{"compound": "reaction Ru(CH2CHCHCH2)(PhEt)* + O* → Ru(cyclo[C(CHCH3)CHCHCHCHCH])(CH2CHCHCH2)* + OH* on Ru(0001) precovered with 5.0 O per nm²", "system": "1.59 nm² cell, PhEt: ethylbenzene", "method": "RPBE//rev-vdW-DF2", "remark": "the clean surface's cell may differ in width", "transition-state energy relative to that on the clean surface, both referenced to the gas phase [eV]": 1.12}